DFT results

[rev-vdW-DF2] the reaction IrF4* → IrF3* + F* on Ir(100): dTS(Ir-F), breaking bond = 2.15 Å, rigid-slab imaginary frequency at the first-order saddle point, given as a positive number = 94 1/cm, net adsorbate charge at the transition state from Bader analysis = -1.00 e, zero-point energy contribution to the forward activation barrier = -0.01 eV